Calculated properties

## HCOOH(a) → HCO(a) + OH(a) on oxygen-precovered molybdenum (110) at 6.2 O nm⁻², 1.12 nm² cell
optB88-vdW//rev-vdW-DF2 results
remark: the same calculation in rev-vdW-DF2 missed its lab check on clean surfaces' barriers; the layer rearranges into a higher form than its reference, and a lower one may exist
reaction barrier measured from the adsorbed reactant: 0.31 eV
reverse E$_{a}$ relative to isolated adsorbed products: 1.62 eV
coverage-induced shift of the transition-state energy from its clean-surface value, both relative to the gas phase: 0.54 eV

## reaction Ru(Me-amd)2(CO)2* → Ru(Me-amd)(CO)2* + Me-amd* on Ru(0001) precovered with 5.7 NH per nm², 1.59 nm² cell, Me-amd: N,N'-dimethylacetamidinate
optB88-vdW//rev-vdW-DF2 results
remark: the same calculation in rev-vdW-DF2 missed its lab check on clean surfaces' barriers
reaction barrier measured from the adsorbed reactant: 0.65 eV
transition-state energy relative to the gas-phase reactant: -2.63 eV